Computed values

DD-r2SCAN predicts that Lu on Hf's site next to a vacancy of O in monoclinic HfO2 [P21/c] (on the O site with 3 Hf neighbours at a mean 2.08 Å, net spin 0 μB at charge -1 and 1 μB at charge -2) (remark: the pair isn't bound at some charges; the host also self-traps holes; such values missed their lab check) has an emission linewidth at 0 K for hole capture by the -2 charge state of 0.49 eV.
r2SCAN with HSE06 band edges gives vanadium at the Nb position in rhombohedral lithium niobate [R3c] (remark: the carriers may be the host's own; a charge may not be stable; a further charge may be stable; this method missed its lab check) a most positive stable charge state of 4 e.
ωB97X-D3(BJ) gives gaseous Co(CF3)(CO)4⁻ (doublet, anion of: tetracarbonyl(trifluoromethyl)cobalt) a lowest spin population on any one carbonyl ligand from Hirshfeld analysis of -0.01 and a maximum Hirshfeld spin on an individual carbonyl ligand of 0.40.
PBEsol gives the band of the bend of NH bonded to two Si (mixed with the torsion of OH bonded to Si; the lower in wavenumber of 2 such; 2 modes per cell) at the reacting site before the step O-H* + HfCl4 → O-HfCl3* + HCl on β-Si$_{3}$N$_{4}$(0001) functionalized with OH at 6.0/nm² and NH at 6.0/nm² (cell area 1.5 nm²) (remark: not checked against measurements) an out-of-plane IR intensity per cell of 2.2 km/mol.
PBEsol (partly with r2SCAN force constants) + T-matrix predicts that the Al interstitial (Al$_\text{i}$) in c-boron nitride (q = +3) (remark: not checked against measurements; the defect's scattering is probably a little low; a charged defect's resonance can depend on the cell's size) has a first (lowest) phonon-scattering resonance frequency, from phase shifts, whether sharp or broad of 10 THz.
r2SCAN-D4/SMD//B3LYP-D4 gives the aqueous cleavage of the Si-O bond of SiF3-OTi(OH)3 (a cluster model of a silicate of Ti) by HF with H3O⁺ (3 further explicit waters, etchant at 1 mol/L, its parts already together, associative path) (remark: this method missed its lab check; the metal has fewer neighbors than in many solids, so may react far more easily than its film; the metal may hold too few waters; forms with a further bridge, which can be much lower, were left out) an overall free-energy barrier ΔG‡ (25 °C, largest climb from the reactants or any earlier minimum, even an off-pathway one) of 43.2 kJ/mol and a base-10 logarithm of the per-bond Eyring rate in s⁻¹ at 25 °C and a pre-associated etchant concentration of 1 mol L⁻¹ of 5.2.
RPBE//r2SCAN+rVV10 gives the reaction Zn(dmae)* + Hdmae(g) → Zn(dmae)2* + H* (on O) (dmae = 2-dimethylaminoethoxide) at a top Zn atom (originally bonded to 3 O) on clean w-ZnO(10-10) (1.34 nm² surface cell) (remark: not checked against measurements; crowded by its periodic images) a reaction energy of the ligand uptake step of -0.60 eV.
rev-vdW-DF2 gives the band of the bend of OH bonded to Si (mixed with the Si-O stretch of OH bonded to Si; motion of the slab's own bonds; the higher in wavenumber of 2 such; one mode per cell) at the reacting site before the step O-MoOCl3* + H2O → O-MoOCl2(OH)* + HCl (earlier: MoOCl4 binds at O-H and loses Cl as HCl) on α-cristobalite SiO$_{2}$(101) surface with 4.9 single silanol groups per nm² (cell area 1.6 nm²) (remark: such values missed their lab check in r2SCAN+rVV10) a vibrational frequency in the harmonic approximation of 933 cm-1.
HISS predicts that near-interface oxygen vacancy in a-ZrO$_{2}$/a-SiO$_{2}$ (site in the amorphous ZrO$_{2}$ film, 4.0 Å off interface 2, CN = 3 (Zr)) (remark: one site in one model; a nearby site is lower; a lower state of another sort isn't counted; a lower structure may be missing; the same calculation in HSE06 missed its lab check) has an effective electron correlation energy, U_eff, of the defect in charge state +1 of 0.60 eV.
binary-encounter-Bethe (BEB) theory on G0W0 levels//ωB97X-D3(BJ) gives gaseous Si(nPr) (name: propylsilicon) (remark: not checked against measurements) a total electron-impact ionization cross section Q$_{ion}$(50 eV) of 13.0 Å², a total electron-impact ionization cross section Q$_{ion}$(70 eV) of 13.2 Å², a total electron-impact ionization cross section Q$_{ion}$(100 eV) of 12.4 Å², a total electron-impact ionization cross section Q$_{ion}$(200 eV) of 9.37 Å², a total electron-impact ionization cross section Q$_{ion}$(500 eV) of 5.30 Å² and a total electron-impact ionization cross section Q$_{ion}$(1000 eV) of 3.17 Å².
HSE06 on r2SCAN geometries predicts that a Zn atom (bonded to 4 O; 2.70 Å from the defect) at interstitial H (charge -1; as a hydroxyl; nearest metals Ga at 2.5 Å, Zn at 2.6 Å, Zn at 2.7 Å, Ga at 2.7 Å and Ga at 3.6 Å) in amorphous Ga-Zn-O with Ga:Zn = 1:1 (remark: such values missed their lab check; a learned potential made the glass; metals trap two of the electrons; includes a lasting rearrangement of the glass) has an electric quadrupole interaction constant C_Q(⁶⁷Zn) of -18.4 MHz.
r2SCAN on HSE06 geometries gives B on a lattice site next to Se on a lattice site (BSi–SeSi) in silicon (charge 0, spin 1/2, about Cs symmetry, nucleus: Se with 1 B at 2.38 Å and 3 Si at 2.51 to 2.54 Å, part of the defect, 2.53 Å from the atom with the most spin) (remark: probably depends on the cell's size; the isotropic part lacks core polarization; in a test radical the isotropic part was over 25% off the all-electron value) a ⁷⁷Se isotropic hyperfine constant a$_{iso}$ of 1472 MHz and an anisotropic ⁷⁷Se hyperfine coupling constant b (A∥ = a + 2b) of 0.79 MHz.